Simulation summary

Task: estimate the r2SCAN ΔSCF on r2SCAN+rVV10 geometries result for a C atom (bonded to 3 H and N; C-N 1.45 Å; one of 7 alike) of intact adsorbed Zr(NMe2)4 on clean (-111)-oriented monoclinic HfO2 surface (at a coverage of 0.76/nm²) (remark: its lab check passed, but had no case like this).
Answer: core-level C 1s binding energy (from the vacuum level of the adsorbate-free surface, calibrated to one measured line) 290.59 eV

Q: What does PBEsol ΔSCF on r2SCAN+rVV10 geometries give for a C atom (in C16H40N4Ta, which has no bond to the surface; bonded to N and 3 C) of reacted Ta(NtBu)(NEt2)3 (turned into C16H40N4Ta (with H from the slab, with no bond to the surface)) on β-Si3N4(0001) termination carrying 6.0 OH + 6.0 NH per nm² (at a coverage of 0.67/nm²) (remark: its lab check passed, but had no case like this; the surface is metastable, as it has a lower form; other products may be lower)?
A: The core-level C 1s binding energy (from the vacuum level of the adsorbate-free surface, calibrated to one measured line) is 292.04 eV.

Task: estimate the r2SCAN ΔSCF on r2SCAN+rVV10 geometries result for a C atom (bonded to 3 H and C; one of 9 alike) of intact adsorbed Ta(NtBu)(NEt2)3 on Al2O3 (amorphous, 7.2 surface OH per nm²) (at a coverage of 0.45/nm²) (remark: its lab check passed, but had no case like this; one small patch, and a learned potential made the glass; the surface is metastable, as it has a lower form; at best metastable, as a reacted form is lower).
Answer: core-level C 1s binding energy (from the vacuum level of the adsorbate-free surface, calibrated to one measured line) 289.47 eV

Task: estimate the r2SCAN ΔSCF on r2SCAN+rVV10 geometries result for a C atom (in C9H17N2O3Ti; bonded to H and 2 C; C-C 1.34 to 1.49 Å) of the adsorbed product of the step O-Ti(C5H5)(NMe2)2* + O3 → O-Ti(NMe2)2(C5H5O3)* (earlier: TiCp(NMe2)3 binds at O-H and loses NMe2 as HNMe2) on (101) face of alpha-cristobalite SiO2 carrying 4.9 hydroxyls per square nanometre as single silanols (at a coverage of 0.61/nm²) (remark: its lab check passed, but had no case like this; the product may have lower forms).
Answer: core-level C 1s binding energy (from the vacuum level of the adsorbate-free surface, calibrated to one measured line) 289.65 eV

Task: estimate the r2SCAN ΔSCF on r2SCAN+rVV10 geometries result for a C atom (in C8H24N4Ta; bonded to 3 H and N; C-N 1.45 Å; one of 2 alike) of the adsorbed product of the step Ta(NMe2)5 → Ta(NMe2)4* + NMe2* on TiO2(101) (anatase, clean surface) (at a coverage of 0.86/nm²) (remark: its lab check passed, but had no case like this; the product may have lower forms).
Answer: core-level C 1s binding energy (from the vacuum level of the adsorbate-free surface, calibrated to one measured line) 291.50 eV